Computed values

| formula | space group | method | atomic volume [Å³ per atom] |
|---|---|---|---|
| CdHg<sub>4</sub>S<sub>2</sub>Se<sub>3</sub> | I-4m2 | Stillinger-Weber (force field) | 27 |
| In4HgTe3 | P2/c | PBEsol | 29 |